When the reaction SiH2(g) + H* → SiH3* (insertion in a surface bond) at a surface Si atom on H-passivated Si0.5Ge0.5(001)-(2×1) strained to the Si lattice constant (−2.0%) (2.36 nm² surface cell) is calculated with ωB97M-V//r2SCAN+rVV10 with a CCSD(T) cluster correction (remark: not checked against measurements; a structure isn't fully relaxed; one random arrangement of the alloy), the reaction energy (from the separated reactants to the product) is -2.74 eV.
We ran LC-ωPBE-D3(BJ)/SMD//B3LYP-D4 on HF2⁻ attack on a Hf(OH)3-OHf(OH)3 cluster representing HfO2 with Hf–O bond rupture in aqueous medium (3 additional explicit H₂O, etchant at 1 mol L⁻¹, path starting with binding of the new group at the metal center) (remark: this method missed its lab check; includes the metal's uptake of water; the metal may hold too few waters; forms with a further bridge, which can be much lower, were left out) and found that its Gibbs energy of the reactant complex relative to the separated reactants (25 °C) is -48.3 kJ/mol, its Gibbs energy of the first transition state relative to the separated reactants (Hf-F forms, 25 °C) is -38.3 kJ/mol, its Gibbs energy of the first intermediate relative to the separated reactants (with the bond whole and a new group other than water on the metal, 25 °C) is -110.6 kJ/mol, its Gibbs energy of the second transition state relative to the separated reactants (2 H transfers, 25 °C) is -73.7 kJ/mol, its Gibbs energy of the second intermediate relative to the separated reactants (with the bond whole and a new group other than water on the metal, 25 °C) is -114.3 kJ/mol and its Gibbs energy of the third transition state relative to the separated reactants (Hf-F forms, 25 °C) is -80.9 kJ/mol.
We ran HSE06-D3(BJ)//r2SCAN+rVV10 on the reaction [C4H9O3P]H* + MoO2Cl2 → [C4H9O3P]MoO2Cl* + HCl at a full inhibitor layer of butylphosphonic acid (bound by BuPO3H2 + OH* → PC4H10O3* + H2O; 3.4 per nm²) on a-MoO3 surface (4.1 OH nm⁻²) representing the native oxide of molybdenum (1.46 nm² supercell) (remark: not checked against measurements; a chelated product may be lower; one patch of a glass that a learned potential made) and found that its reaction energy (from the separated reactants to the adsorbed products) is -0.58 eV and its reaction energy (from the separated reactants to the separated products) is -0.30 eV.
When an O atom (bonded to 1 In, 1 Ga and 1 Zn; 2.00 Å from the defect) at interstitial H (charge -1; as a hydroxyl; nearest metals Ga at 2.4 Å, Zn at 2.7 Å, Ga at 2.8 Å, Zn at 2.8 Å and Zn at 3.0 Å) in amorphous In-Ga-Zn oxide (In:Ga:Zn = 3:1:1) is calculated with r2SCAN (remark: such values missed their lab check; a learned potential made the glass; it may ionize in a larger cell; metals trap two of the electrons, and in HSE06 such forms are almost never as stable as charge +1; includes a lasting rearrangement of the glass), the quadrupole coupling C_Q of ¹⁷O is 3.91 MHz and the field-gradient asymmetry η is 0.67.
When Ga+Ta co-substituted ZrO2 with the tetragonal P42/nmc structure (cation-site fractions: 12.5% Ga, 12.5% Ta) (cell and ions relaxed to zero stress, single Zr24Ga4Ta4O64 SQS cell) is calculated with r2SCAN+rVV10 (remark: the tetragonal cell is distorted, and is tetragonal only on average), the density is 6.591 g/cm³ and the effective polar phonon frequency is 234 cm-1.
When an O atom (bonded to 3 Hf at 2.06 to 2.16 Å; 3.5 Å from the defect's centre; 3.1 Å into the monoclinic HfO2 from the interface) at an O vacancy with added 2 H (charge +2; 0.9 Å into the monoclinic HfO2 from the interface) in a stack of monoclinic HfO2(001) on amorphous SiO2 is calculated with r2SCAN ΔSCF on HSE06 geometries (remark: atoms' shifts narrowly missed their lab check; one small model of the interface), the core-level O 1s binding-energy shift (relative to the mean line inside the monoclinic HfO2 without the defect) is 0.68 eV.
We ran LC-ωPBE-D3(BJ)/SMD//B3LYP-D4 on the cleavage of the Ge–O bond by HF in water for the Ge(OH)2F-OGe(OH)3 cluster model of GeO2 (microsolvated by 3 extra waters, 1 mol/L etchant, associative route, not the most favorable path found) (remark: this method missed its lab check) and found that its Gibbs energy barrier at 25 °C (largest rise from the reactants or any minimum reached first) is 32.9 kJ/mol.
When GaN in the flat-layer P6_3/mmc-type hexagonal structure (planarity imposed), 50% of cation sites occupied by Sc (epitaxially strained to the (0001) plane of the wurtzite phase at +1% biaxial strain, single Ga24Sc24N48 SQS) is calculated with HSE06 on r2SCAN+rVV10 geometries (remark: not checked against measurements), the energy relative to the wurtzite film is 136.4 meV per formula unit.
When the gas-phase ion-pair formation e⁻ + TaCl3(OH) → TaCl3⁺ + OH⁻ + e⁻ is calculated with ωB97M-V//ωB97X-D3(BJ) (remark: not checked against measurements), the thermochemical threshold energy at 0 K is 10.80 eV.
We ran RPBE//rev-vdW-DF2 on Rh2Si in Pnma (remark: not checked against measurements) and found that its harmonic free energy of formation at 200 °C is -0.713 eV/atom, its harmonic free energy of formation at 300 °C is -0.715 eV/atom and its harmonic free energy of formation at 400 °C is -0.716 eV/atom.
We ran r2SCAN+rVV10 on Pbcn-phase Hf0.5Zr0.5O2 with C substituting 6.25% of the cations (cell and ions relaxed to zero stress, single Hf15Zr15C2O64 SQS cell) and found that its effective coordination number of O is 2.6 and its mean bond length of O is 1.999 Å.
When CCC adsorbed on Ru/Si-terminated CsCl-type RuSi(110) is calculated with rev-vdW-DF2, the net Bader charge on the adsorbate is -1.88 e, the work function change on adsorption (one adsorbate per 0.97 nm²) is 0.05 eV and the highest harmonic wavenumber of the adsorbate is 1463 cm-1.
When Pca2₁ ZrO2 with 3.12% Sr on cation sites, compensated by vacancies on 1.56% of O sites (stress-free cell, one SQS of composition Zr31SrO63, uniform +P to -P reversal, polar ↔ spacer layers) is calculated with r2SCAN (remark: not checked against measurements), the switching barrier is 42.1 meV per formula unit, the energy of the reversed state relative to the start, with the dopants left in place is 19.7 meV per formula unit and the spontaneous polarization (half the charge switched along c) is 46.5 μC/cm².
When an F atom (bonded to C, and to Ti of the surface; F-C 1.33 Å, F-surface Ti 2.41 Å) of intact adsorbed hexafluorobutadiene on clean C54-TiSi2(001) (adsorption density 0.64 nm⁻²) is calculated with PBEsol ΔSCF on r2SCAN+rVV10 geometries (remark: not checked against measurements; the thin slab distorts; the surface is metastable, as it has a lower form; at best metastable, as a reacted form is lower), the core-level F 1s binding-energy shift (relative to F bonded to C in gaseous C4F6, 1.31 Å from its heavy neighbour, after adding the adsorbate-free surface's work function) is -1.92 eV.
When chlorine displaced off-center from the nickel lattice site in NiSi2 in Fm-3m is calculated with PBEsol (remark: not checked against measurements; the real crystal may never be dilute in its defects), the formation energy relative to that of Cl's most stable site (extreme Ni-rich limit, where a native defect costs no energy) is 2.06 eV, the formation energy relative to that of Cl's most stable site (extreme Si-rich limit, where a native defect costs no energy) is 0.00 eV and the formation energy relative to that of Cl's most stable site (chemical potentials midway between their two extremes) is 1.00 eV.
When an O atom (bonded to 3 Ga at 1.82 to 2.10 Å) in amorphous InGaZnO4 of low density (5.53 g/cm³) (defect-free, quenched sample 1) is calculated with r2SCAN (remark: such values missed their lab check; a learned potential made the glass), the quadrupole coupling C_Q of ¹⁷O is 5.24 MHz and the field-gradient asymmetry η is 0.67.
When the silylation channel of the gas-phase ScCl3 + SiH2Cl2 reaction leading to Sc(SiHCl2)Cl2 + HCl is calculated with ωB97X-D3(BJ), the Sc-Cl distance (reacting bond in the first reactant) is 2.27 Å, the Sc-Cl Mayer bond order (reacting bond in the first reactant) is 1.09, the Hirshfeld charge on the Sc in the first reactant is 0.70 e, the H-Si distance (reacting bond in the second reactant) is 1.47 Å and the H-Si Mayer bond order (reacting bond in the second reactant) is 0.94.
We ran HISS on nitrogen incorporated in place of oxygen in an amorphous In-Ga-O network (In-to-Ga ratio of 2 to 1) (where the removed O had bonds to Ga (1.85 and 2.23 Å) and In (2.17 and 2.18 Å)) (remark: a learned potential made the glass; not checked against measurements, and a related check on crystals missed; one site in one model) and found that its transition level below conduction band (+1/-1) is 1.06 eV and its transition level above valence band (+1/-1) is 2.24 eV.
We ran scalar-relativistic r2SCAN on the isolated neutral C–Zn diatomic system (lowest-energy spin-unrestricted solution found) and found that its net number of unpaired spins (1.5 Å apart) is 2 and its net number of unpaired spins (1.6 Å apart) is 2.
We ran r2SCAN+rVV10 on AlN(10-10), with one NH2 on each top Al and one H on each top N, after adsorbing 4.3 HCl per nm² (0.93 nm² surface cell) and found that its mean Bader charge (added Cl held by hydrogen bonds alone) is -0.74 e.
When the isolated neutral Ni–Pb diatomic system (collision: head-on, energy: CM frame, electronic state: lowest found) is calculated with scalar-relativistic LDA (remark: not checked against measurements), the distance of closest approach (at 300 eV) is 0.900 Å, the distance of closest approach (at 1000 eV) is 0.666 Å and the distance of closest approach (at 3000 eV) is 0.4901 Å.
We ran optB88-vdW//rev-vdW-DF2 on CH3CH2C adsorbed on the N/Ti termination of TiN(100) (remark: the same calculation in rev-vdW-DF2 missed its lab check) and found that its formation energy (against CH4(g) and H2(g)) is 3.40 eV.
We ran r2SCAN on a H–O defect pair (H(i)–O(i)) in beta-Ga2O3 (charge -1, C1 but nearly Cs symmetry, atom: the defect's H, with 1 O as neighbours) and found that its on-site force constant (stiffest axis, with all other atoms held) is 29.9 eV/Å², its on-site force constant (middle axis, with all other atoms held) is 4.43 eV/Å², its on-site force constant (softest axis, with all other atoms held) is 3.92 eV/Å² and its harmonic zero-point energy with H less that with D is 88 meV.
We ran rev-vdW-DF2 on Rh(cod)Cp adsorbed on Rh(111) precovered with 5.1 O per nm² (1.57 nm² cell, cod: 1,5-cyclooctadiene) and found that its net Bader charge on the adsorbate is 0.34 e, its work function change on adsorption is -1.86 eV and its highest harmonic wavenumber of the adsorbate is 3119 cm-1.
When an O atom (bonded to 3 Al at 1.79 to 1.82 Å; 5.3 Å into the amorphous Al2O3 from the interface) in a stack of amorphous Al2O3 on amorphous In3GaZn2O8 is calculated with HSE06 (remark: one small model of the interface), the intrinsic-atomic-orbital (IAO) charge of O (ground state) is -0.89 e.
We ran PBEsol on antipolar orthorhombic (Pbca) ZrO2 with Al on 6.25% of the cation sites and Ta on 6.25% of the cation sites (stress-free, one quasi-random Zr28Al2Ta2O64 cell) (remark: not checked against measurements) and found that its shortest edge of the pseudocubic cell is 4.987 Å, its middle edge of the pseudocubic cell is 5.045 Å and its longest edge of the pseudocubic cell is 5.216 Å.
When the (111) coherent twin boundary in GaP in F-43m (rotation twin, with 10×10²⁰ mobile holes per cubic centimetre) is calculated with HSE06 on r2SCAN geometries (remark: not checked against measurements; the cell has little or no gap), the fault energy is 16.4 mJ/m².
We ran HSE06 on r2SCAN+rVV10 geometries on As_N at the 180° domain wall parallel to (11-20) in hexagonal wurtzite AlN (armchair polarity-inversion boundary, defect charge 0, one per 107 Å² of interface, migration without kinks or bulging) (remark: not checked against measurements) and found that its barrier for the wall to step through the defect (easier direction) is 1.781 eV, its barrier for the wall to step through the defect (harder direction) is 1.781 eV, its highest overall climb for the wall to pass the defect (easier direction) is 2.225 eV, its highest overall climb for the wall to pass the defect (harder direction) is 2.225 eV and its barrier for the same area of wall without the defect is 2.017 eV.
We ran PBEsol on AlN:Be (layered hexagonal, planarity enforced, Be = 12.5% of cations, compensating V_N = 4.17% of N sites) (cell and ions relaxed to zero stress, single Al42Be6N46 SQS cell) (remark: not checked against measurements) and found that its lattice constant a is 3.284 Å and its lattice constant c is 4.115 Å.
We ran r2SCAN+rVV10//rev-vdW-DF2 on AlH(CH3)2(ads) + TiF4(ads) → AlH(CH3)2F(ads) + TiF3(ads) on Al-terminated γ-TiAl(110) (remark: this method puts whole depositions too far uphill; the energy of spin polarization is rev-vdW-DF2's; the slab's lower magnetic state isn't used) and found that its reaction energy (each species adsorbed separately) is 0.78 eV.
We ran PBE0-D3(BJ)//ωB97X-D3(BJ) on the gas-phase reaction e + Ti(O)H → TiH + O⁺ + 2e (remark: not checked against measurements) and found that its thermochemical threshold energy at 0 K is 20.58 eV.
We ran harmonic transition-state theory on optB88-vdW//rev-vdW-DF2 on the reaction MoO2Cl2* → MoOCl2* + O* on Mo/N-terminated β-Mo2N(001) (remark: the same calculation in rev-vdW-DF2 missed its lab check on barriers; it probably has a faster way to split) and found that its log10 of the forward rate constant in s⁻¹ (200 °C) is -4.0, its log10 of the forward rate constant in s⁻¹ (300 °C) is -0.9, its log10 of the forward rate constant in s⁻¹ (400 °C) is 1.2, its log10 of the backward rate constant in s⁻¹ (300 °C, per site at unit coverages) is 7.5 and its log10 of the reaction probability per collision from the gas (300 °C) is 0.0.